BiLaO2Se (#11), 300 K by r²SCAN → lattice thermal conductivity (kL) 3.0 W m⁻¹ K⁻¹, lattice thermal conductivity κ_pure of isotopically pure material 3.0 W m⁻¹ K⁻¹, lattice thermal conductivity κL for 100 nm grains 2.3 W m⁻¹ K⁻¹, lattice thermal diffusivity 1.7 mm²/s, constant-volume heat capacity 1.75 MJ/(m³ K), Cv-weighted anharmonic phonon linewidth as % of frequency 3.2
Sc4MnMgS8 (#160), 300 K by r²SCAN → lattice thermal conductivity (κl) along [100] 4.8 W m⁻¹ K⁻¹, lattice thermal conductivity along [010] 4.8 W m⁻¹ K⁻¹, phonon thermal conductivity parallel to c 4.1 W m⁻¹ K⁻¹
Zn2GeSiN4 (I-4), at 300 K by r²SCAN → lattice thermal conductivity (kL) 53 W m⁻¹ K⁻¹, lattice thermal conductivity κ_pure of isotopically pure material 58 W m⁻¹ K⁻¹, lattice thermal conductivity κL for 100 nm grains 14 W m⁻¹ K⁻¹, lattice thermal diffusivity 21 mm²/s, constant-volume heat capacity 2.57 MJ/(m³ K), Cv-weighted anharmonic phonon linewidth as % of frequency 0.57
PdBr2 (#15), 600 K by r²SCAN+rVV10 → lattice thermal conductivity (κl) along [100] 0.38 W m⁻¹ K⁻¹, lattice thermal conductivity along [010] 0.33 W m⁻¹ K⁻¹, phonon thermal conductivity parallel to c 1.8 W m⁻¹ K⁻¹
CdSrB2O5 (#15), 300 K by r²SCAN → lattice thermal conductivity (κl) along [100] 2.5 W m⁻¹ K⁻¹, lattice thermal conductivity along [010] 2.3 W m⁻¹ K⁻¹, phonon thermal conductivity parallel to c 2.0 W m⁻¹ K⁻¹
Cu2SrBaO4 (#38), 600 K by r²SCAN → lattice thermal conductivity (kL) 1.9 W m⁻¹ K⁻¹, lattice thermal conductivity κ_pure of isotopically pure material 1.9 W m⁻¹ K⁻¹, lattice thermal conductivity κL for 100 nm grains 1.6 W m⁻¹ K⁻¹, lattice thermal diffusivity 0.72 mm²/s, constant-volume heat capacity 2.57 MJ/(m³ K), Cv-weighted anharmonic phonon linewidth as % of frequency 7.8
ordered BaTe0.25Se0.75 (#47), 600 K by r²SCAN+rVV10 → lattice thermal conductivity (kL) 2.2 W m⁻¹ K⁻¹, lattice thermal conductivity κ_pure of isotopically pure material 2.2 W m⁻¹ K⁻¹, lattice thermal conductivity κL for 100 nm grains 1.7 W m⁻¹ K⁻¹, lattice thermal diffusivity 2.0 mm²/s, constant-volume heat capacity 1.09 MJ/(m³ K), Cv-weighted anharmonic phonon linewidth as % of frequency 3.5
SrIn2Se2S2 (Cccm), at 600 K by r²SCAN+rVV10 → lattice thermal conductivity (kL) 1.1 W m⁻¹ K⁻¹, lattice thermal conductivity κ_pure of isotopically pure material 1.1 W m⁻¹ K⁻¹, lattice thermal conductivity κL for 100 nm grains 0.90 W m⁻¹ K⁻¹, lattice thermal diffusivity 0.76 mm²/s, constant-volume heat capacity 1.49 MJ/(m³ K), Cv-weighted anharmonic phonon linewidth as % of frequency 5.9